DFT results

With PET-MAD-S 1.6 (machine-learned potential), we obtain for ScTe8Y3 (C2) a shear modulus (Hill average) of 19.76 GPa, a Young's modulus (Hill average) of 50.68 GPa, a highest zone-centre vibration of the computed cell of 185.1 cm⁻¹, an energy of mixing from ScTe2 and YTe2 in the Immm structure of 7.716 meV/atom, a Poisson's ratio (Hill average) of 0.282 and a longitudinal speed of sound in a polycrystal of 3.267 km/s. With r²SCAN, we obtain for the (11-20) surface of Ba3Pt3Sr (R-3) (9.3 Å thick) a work function of 2.3 eV. Calculations on the (10-10) surface of Y3NiAl3Ge2 (P-62m) (17.9 Å film) with r²SCAN yield a mean distance to the nearest neighbour of 2.691 Å, a distance between the film's outermost nuclei of 16.70 Å and a shortest distance between two atoms of 2.557 Å. Calculations on Fe substituting for Mn in LaMn2SiN (Cmcm) (1 in 12) with r²SCAN (remark: not the ground state) yield a density of states within about 0.4 eV of the Fermi level of 0.657 states/eV per atom, a spin polarisation near the Fermi level of 11.91 %, a net spin moment of the cell of 27 μB and a largest spin moment on one atom of 2.586 μB. With PBEsol, we obtain for CdHg3Mg4S2Se6 (Cm) (remark: doubtful: the gap is so narrow that the bands may be inverted) a mean electron mass of 0.06 m_e. Calculations on C6NbSi3Ti2 (P3m1) with TM yield a density of states within about 0.4 eV of the Fermi level of 0.253 states/eV per atom. Calculations on Cl6HgRbTl (P312) with OFR2 yield a theoretical smallest direct gap of 2.196 eV. With PBEsol, we obtain for a neutral Cd interstitial in Cd5MgTe6 (P-4m2) (pure-element reservoirs, 24-atom supercell) (remark: doubtful) a defect formation energy of 1.5 eV. With optB88-vdW, we obtain for P substituting for Si (site 2 of 4) in Sn2Si2Ge3 (Cm) (1 in 12) (remark: doubtful: it includes the strain energy of another functional's geometry) a substitution energy of 0.0 eV. With PET-MAD-S 1.6+D3(BJ) (machine-learned potential), we obtain for Sn2Si3GeSe12 (P1) a volume of 27 Å³/atom. With r²SCAN, we obtain for FeMn5 (Cmmm) (remark: doubtful) a density of states within about 0.2 eV of the Fermi level of 0.772 states/eV per atom, a spin polarisation near the Fermi level of -8.55 % and a largest spin moment on one atom of 2.858 μB. With PBEsol, we obtain for a neutral Pd-site vacancy (site 4 of 4) in MoPd6Ti (Pmm2) (pure-element reservoirs, 32-atom supercell) a defect formation energy of 2.3 eV. Calculations on CuPt7Zn (P312) with PET-OMAD-S (machine-learned potential) yield an energy of formation of -0.2 eV/atom. With MS-PBEl, we obtain for a neutral Pt-on-Rh antisite in RhPtSi (F-43m) (48-atom cell, from the pure elements) (remark: doubtful: it includes the strain energy of another functional's geometry) a defect formation energy of 0.0 eV. With r2SCAN+rVV10, we obtain for S on the Br site (site 2 of 2) in Br6FeZr (C2/m) (1 of 24 replaced) (remark: doubtful: it includes the strain energy of another functional's geometry) a substitution energy of 1.9 eV. Calculations on Al on the Sn site in CoSnTi4 (P4/mcc) (1 of 4 replaced) with HSE06 yield a substitution energy of -0.5 eV. Calculations on the (110) surface of CoPtZn2 (Fm-3m) (10.4 Å film) with HSE06 yield a density of states within about 0.2 eV of the Fermi level of 0.284 states/eV per atom, a spin polarisation near the Fermi level of -16.08 % and a largest spin moment on one atom of 1.956 μB. Calculations on AlCuTe2 (Pm) with rVV10 yield a hole mass (harmonic mean over directions) of 0.296 m_e, a shear modulus (Hill average) of 12.72 GPa, a Young's modulus (Hill average) of 32.76 GPa and a Poisson's ratio (Hill average) of 0.288. With HSE06, we obtain for a neutral Al antisite on the Co site in AlCo2Ge (P4/mmm) (32 atoms per supercell) a density of states within about 0.4 eV of the Fermi level of 0.274 states/eV per atom. Calculations on Ag on the Cu site in Au2CuSr (R-3m) (1 of 8 replaced) with PET-OMat-S (machine-learned potential) yield a substitution energy of 0.0 eV. Calculations on NaSSbSe (P2/m) with TASK (remark: doubtful) yield a hole mass (harmonic mean over directions) of 0.955 m_e. Calculations on a neutral F interstitial in F6OsRb2 (Fm-3m) (pure-element reservoirs, 36-atom supercell) with PBEsol yield a defect formation energy of -2.0 eV. With PBEsol, we obtain for the (010) surface of AuInPd4 (C2/m) (5.9 Å thick) a work function of 5.0 eV. With r2SCAN+rVV10, we obtain for BaPdAlSi2 (I-4m2) a theoretical band gap of 0.0 eV.